DFT results

Q: What does HSE06 hybrid DFT give for C substituting for O, with H added, near the a-SiO2/a-InGaZnO4 interface (depth in a-SiO2 = 1.2 Å, relative to interface 1) (remark: one site in one model; includes a wider rearrangement of the stack; not checked against measurements)?
A: The binding energy (positive if bound) relative to interstitial H 4.1 Å into the amorphous SiO2 (Fermi level at the CBM of amorphous InGaZnO4) is 1.19 eV.